{"compound": "In3Al2AsSb4", "space_group": "C2", "system": "(100) surface, 19.8 Å film", "method": "DFT-LDA", "ionization potential [eV]": 4.88}